Calculated properties

aqueous cleavage of the B-O bond of [B(OH)3-OSiH3]⁻ (a cluster model of borosilicate glass) by HF with H3O⁺, 3 further explicit waters, etchant at 1 mol/L, its parts already together, dissociative path | LC-ωPBE-D3(BJ)/SMD//B3LYP-D4 (remark: this method missed its lab check) | relative Gibbs energy of the pre-reactive complex (25 °C, separated reactants as zero) -31.5 kJ mol⁻¹ | Gibbs energy of the first transition state relative to the separated reactants (B-O breaks, 25 °C) -4.1 kJ/mol | G_rel of the intermediate (bond cleaved without replacement, T = 25 °C, isolated reactants as zero) -41.8 kJ mol⁻¹ | free energy of the B–F bond-forming/H-transfer transition state TS2 at 25 °C relative to the reactants at infinite separation -6.8 kJ mol⁻¹ | G_rel of the product complex (25 °C, reference: infinitely separated reactants) -40.6 kJ mol⁻¹
sapphire (Al₂O₃), Mg(Al)-Hᵢ, charge +1, spin 1/2, about C1 symmetry, nucleus: Al with 6 O at 1.83 to 1.99 Å, 1.88 Å from the atom with the most spin | r2SCAN on HSE06 geometries (remark: this charge is never the stable one; the isotropic part lacks core polarization) | ²⁷Al isotropic hyperfine coupling constant -22.0 MHz | axial hyperfine coupling constant b of ²⁷Al with A∥ = a + 2b 0.81 MHz
gadolinium-doped tetragonal Hf₀.₅Zr₀.₅O₂ (space group P42/nmc) with Gd on 6.25% of its cation sites and compensating vacancies on 1.56% of its O sites, polar-phase (111) in-plane lattice, ε∥ = -2%, this phase in its lowest-energy epitaxial orientation, single quasirandom Hf₁₅Zr₁₅Gd₂O₆₃ supercell | r2SCAN+rVV10 (remark: the tetragonal cell is distorted, and is tetragonal only on average) | Born effective charge Z* of Gd (average) 4.02 e | Born effective charge Z* of Hf (average) 5.19 e | Born effective charge Z* of Zr (average) 5.34 e | Born effective charge Z* of O (average) -2.63 e
interstitially incorporated Sn in amorphous SiO₂, charge state q = +1, electron chemical potential at midgap, average over the cells' most stable sites | DD-PBE0 on r2SCAN geometries (remark: not checked against measurements; a learned potential made the glass) | E_sol (ref. free Sn atom) -1.36 eV
gas-phase ion-pair formation e⁻ + GaMe(NEt2) → Ga(NEt2)⁺ + CH3⁻ + e⁻ | r2SCAN-D4//ωB97X-D3(BJ) (remark: not checked against measurements) | thermochemical threshold Eth(0 K) 8.35 eV
monolayer 1T-ZrSe₂ (free-standing) containing OH_Se | rev-vdW-DF2 (remark: a shallow level, mostly set by the cell's size; depends on the cell's size; one charge is never the lowest in HSE06 (negative U); such values missed their lab check) | (1+/0) level relative to the valence band maximum 0.32 eV | (1+/0) level's depth below the conduction band minimum 0.14 eV | (+1/0) charge transition level relative to the vacuum level -5.44 eV
a-In–Ga–Zn–O with cation ratio In:Ga:Zn = 2:1:1, O atom (bonded to 1 In and 3 Zn at 2.01 to 2.13 Å), sample 1, generated by quenching, no defect introduced | LAK on r2SCAN geometries (remark: such values missed their lab check; a learned potential made the glass) | C_Q(¹⁷O) -3.15 MHz
bixbyite In₂O₃ (space group Ia3̄, #206), C(O)-Zn(In), charge +3, C1 symmetry, local vibrational mode: the 3rd highest of 3, mainly a stretch of Zn-C | r2SCAN meta-GGA (remark: its lab check passed, but had no case like this) | harmonic isotope shift ν(¹³C) − ν(¹²C) for substitution of the defect C atom -9.4 cm-1
OH⁺ + MoCl + 2e⁻ fragmentation channel of gas-phase MoCl(OH) under electron impact | B2GP-PLYP-D3(BJ)//ωB97X-D3(BJ) (remark: not checked against measurements) | thermochemical threshold Eth(0 K) 17.02 eV
non-crystalline HfO₂ with 6.7 surface OH groups per square nanometer, bis(ethylcyclopentadienyl)ruthenium adsorbed on a full inhibitor layer of ethanol (bound by EtOH + OH* → C2H5O* + H2O; 5.9 per nm²), cell footprint 1.19 nm², gas pressure set to 10 Pa | transition-state theory on r2SCAN+rVV10 (remark: not checked against measurements; one patch of a glass that a learned potential made; with estimated vibrations) | base-10 logarithm of the equilibrium fractional coverage of the intact adsorbate at 250 °C, without reactions -7.7
p(2×2)-O/Ir(111) (0.25 ML, fcc hollow), surface Ir atom (bonded to H and 9 Ir; 1.2 Å below the adsorbate-free surface's top heavy atom) beside reacted SiH4 (split into SiH2 (on Ir and O) and 2 × H (on Ir)), areal coverage of 0.98 per square nanometer | RPBE ΔSCF on r2SCAN+rVV10 geometries (remark: its lab check passed, but had no case like this; other products may be lower) | EB(Ir 4f7/2) (EF = 0, calibrated to one experimental line) 60.16 eV | iridium 4f7/2 core-electron binding energy shift (ΔCEBE) from the same level in the substrate -0.65 eV
dried a-SiO₂ slab with a free OH coverage of 1.4 nm⁻² and strained Si exposed at the surface, surface Si atom (bonded to 3 O, and to N of the adsorbate; 1.4 Å below the adsorbate-free surface's top heavy atom) beside reacted SiH(NMe2)3 (split into C4H13N2Si (on O) and C2H6N (on Si)), areal coverage of 0.69 per square nanometer | r2SCAN+rVV10 (remark: one small patch, and a learned potential made the glass; the surface is metastable, as it has a lower form; other products may be lower) | length of the shortest silicon–oxygen bond 1.63 Å | max. Si-O bond distance 1.64 Å | distance from surface Si to the bonded N atom of the adsorbate 1.69 Å
amorphous InGaZnO4 (cooled at 3 K/ps), H atom (neighbours In at 1.90 Å (which has 5 O), Zn at 1.92 Å (4 O); nearest O at 2.67 and 2.79 Å) at interstitial H (charge -1; as H on metal; nearest metals In at 1.9 Å, Zn at 1.9 Å, Zn at 2.5 Å, In at 3.2 Å and In at 3.3 Å) | r2SCAN meta-GGA (remark: such values missed their lab check, which had only other elements; a learned potential made the glass; usually not the lowest form at this charge; includes a lasting rearrangement of the glass) | ²H NMR quadrupolar coupling parameter C_Q 0.045 MHz | asymmetry parameter of the nuclear quadrupole interaction 0.25
reaction Al(CH3CH(CH2)CH3)3* → Al(CH3CH(CH2)CH3)2* + CH3CH(CH2)CH3* on Al/Ni-terminated NiAl(110) precovered with 12.2 Al per nm², in-plane cell area 1.64 nm² | harmonic transition-state theory on rev-vdW-DF2 (remark: this method missed its lab check on clean surfaces' barriers; may be too fast, as any rise to the separated fragments isn't counted) | 200 °C forward rate constant, log10(k/s⁻¹) 12.5 | 300 °C forward rate constant, log10(k/s⁻¹) 12.6 | 400 °C forward rate constant, log10(k/s⁻¹) 12.6 | log₁₀ of the surface reaction probability per collision from the gas phase at 300 °C 0.0
S-site-doped 2H-WS₂ (P63/mmc) with an atomic ratio Cl/(S + Cl) of 2.08% (7.7×10²⁰ cm⁻³), ordered uncharged dopants in a bulk layered crystal, r2SCAN+rVV10-optimized lattice of the undoped material, spin-orbit effects ignored | r2SCAN on r2SCAN+rVV10 geometries (remark: the same calculation in HSE06 missed its lab check; the band is ill-defined at some k-points; the sampled k-points may miss some valleys) | optical (conductivity) effective mass of electrons 0.636 mₑ | unscreened plasma frequency 1.29 eV
amorphous In-Ga-Zn oxide (In:Ga:Zn = 2:1:3), O atom (neighbours Zn at 1.96 Å (which has 4 O), Zn at 1.98 Å (4 O), In at 2.08 Å (5 O), In at 2.51 Å (6 O)), defect-free, quenched sample 2 | r2SCAN ΔSCF (remark: not checked against measurements; a learned potential made the glass) | ΔBE(O 1s) relative to the O mean in the defect-free film -0.18 eV
the gas-phase dissociative ionization e⁻ + SiH2ClBr → SiH2Cl + Br⁺ + 2 e⁻ | CCSD(T)//ωB97X-D3(BJ) (remark: not checked against measurements) | thermochemical threshold Eth(0 K) 15.63 eV
one Sb atom on free-standing monolayer 1T-ZrS2 with one S vacancy in the upper face | r2SCAN+rVV10 (remark: not checked against measurements; may not be converged) | top-to-bottom penetration barrier (Eb) from the as-landed adsorbed state 3.86 eV | Ea for penetration of the sheet from below, from the landing site 1.67 eV
fifth transition state in the aqueous cleavage of the Ge-O bond of Ge(OH)F2-OGe(OH)3 (a cluster model of GeO2) by water, 3 further explicit waters, in pure water, associative path; at this point: Ge-O breaks | ωB97M-V/SMD//B3LYP-D4 | Wiberg index of the scissile Ge–O bond to the leaving group 0.08 | central Ge atomic charge (IAO) 1.81 e | intrinsic atomic orbital (IAO) charge of the departing oxygen -0.84 e
gas-phase reaction YCl2(SH) → YCl2 + SH | r2SCAN-D4//PBE0-D3(BJ) (remark: not checked against measurements) | bond-breaking enthalpy at 298 K 389.0 kJ mol⁻¹
gas-phase reaction Pt(MeCp)HMe2 → Pt(MeCp)Me + CH4 | transition-state theory on ωB97M(2)//PBE0-D3(BJ) (remark: not checked against measurements; the saddle lies below the separated products; a ground state's spin is unsure) | log10 of the high-pressure-limit unimolecular rate constant k∞ in s⁻¹ at 200 °C 5.3 | log10 of the high-pressure-limit unimolecular rate constant k∞ in s⁻¹ at 300 °C 6.7 | log10 of the high-pressure-limit unimolecular rate constant k∞ in s⁻¹ at 400 °C 7.7
AlN(10-10), with one OH on each top Al and one H on each top N, after adsorbing 2.2 HCl per nm², surface area of 0.93 nm² per cell | HSE06//r2SCAN+rVV10 (remark: a rebuilt layer, which a real surface needn't reach; the starting surface has a lower form) | HOMO level of the slab's upper half relative to vacuum -8.47 eV | LUMO energy of the top half of the slab with respect to the vacuum level -2.63 eV
gaseous Bi(NMe2), name: (dimethylamido)bismuth | CCSD(T)//ωB97X-D3(BJ) (remark: not checked against measurements) | anion vertical detachment energy 1.06 eV
gaseous GaCl2(NEtMe), name: dichloro(ethylmethylamido)gallium | ωB97M-V//ωB97X-D3(BJ) (remark: not checked against measurements) | adiabatic IP 8.25 eV | EA_ad 1.19 eV | anion vertical detachment energy 2.37 eV
aqueous conversion of [Ti(C4H5NO4)(OH)2(H2O)] (distorted octahedral, singlet, ligand bound by 1 amine N and 2 carboxyl O) to [TiO(C4H5NO4)(H2O)3] (pentagonal bipyramidal, singlet, ligand bound by 1 amine N and 2 carboxyl O), balanced by liquid water; ligand, in any protonation state: iminodiacetate | LC-ωPBE-D3(BJ)/SMD//B3LYP-D4 with no outer waters (remark: not checked against measurements) | Gibbs energy change under standard-state conditions at 25 °C 15.6 kJ mol⁻¹
interstitial H near the interface of SiO2 on the polar faces of 4H-SiC, 1.6 Å into the amorphous SiO2 from interface 1, the Si face, (0001), of 4H-SiC against SiO2, bonded to 1 O at charge +1, bonded to 1 Si at charge -1, Fermi level at the VBM of 4H-SiC, against H2 molecules | HISS (remark: one site in one model; the H stays a proton, with its electrons on the stack's own atoms; not checked against measurements) | E_form(q = 0) 2.40 eV
Si-doped wurtzite Al₀.₇₅Sc₀.₂₅N with Si on 6.25% of cation sites and charge-compensating vacancies on 2.08% of cation sites, cell and ions relaxed to zero stress, one Al₃₂Sc₁₂Si₃N₄₈ SQS cell, single ferroelectric domain | r2SCAN+rVV10 (remark: not checked against measurements) | e33 2.23 C/m2 | e31 -0.59 C/m2 | e15 -0.28 C/m2 | e31,f -1.69 C/m2
gas-phase dissociation AlMe2(NMe2) → AlMe2 + NMe2 | B2GP-PLYP-D3(BJ)//ωB97X-D3(BJ) (remark: not checked against measurements) | D_0 4.07 eV
gas-phase dissociation HiPr-fmd → (CH3)2CHNHCHNC(CH3)2 + H, parent molecule: N,N'-diisopropylformamidine | r2SCAN-D4//ωB97X-D3(BJ) (remark: not checked against measurements) | D_0 3.30 eV
the reactant complex of the gas-phase ligand exchange RhF6 + BH3 → RhHF5 + BH2F, quartet | ωB97X-D3(BJ) | Rh–F distance (bond broken in the reaction) 2.14 Å | rhodium-fluorine bond order from Mayer analysis for the bond that the reaction breaks 0.26 | B–H distance (bond broken in the reaction) 1.28 Å | boron-hydrogen bond order from Mayer analysis for the bond that the reaction breaks 0.67 | separation of the rhodium and hydrogen atoms between which the reaction forms a bond 3.24 Å | MBO of the Rh–H bond that forms in the reaction 0.00
amorphous In-Ga-Zn oxide (In:Ga:Zn = 1:1:4), O atom (bonded to 1 Ga and 3 Zn; 3.94 Å from the defect) at interstitial H (charge -1; as H on metal; nearest metals Zn at 1.6 Å, Zn at 1.9 Å, Zn at 2.6 Å, Zn at 2.8 Å and Zn at 2.9 Å) | r2SCAN meta-GGA (remark: not checked against measurements; a learned potential made the glass; usually not the lowest form at this charge; includes a lasting rearrangement of the glass; without the cell's charged background, about 0.2 eV higher per unit of positive charge; with the core hole its sign may differ) | O 1s BE shift (initial state only) vs. mean O BE of the defect-free film 0.41 eV | ΔEB(O 1s, initial state) with respect to the same site in the defect-free cell -0.12 eV
Si₂N₂O (space group Cmc2₁, #36), migration of the B interstitial, path: the lowest for long-range travel within one plane, charge -1 | r2SCAN meta-GGA (remark: not checked against measurements) | migration energy barrier 3.40 eV | volume of migration, defined as +∂Em/∂p -3.3 Å³ | dE_m/dε for in-plane biaxial strain, (001) plane (ε > 0 in tension) 135 meV/% | strain coefficient of the migration energy under uniaxial tension along [100] 37 meV/%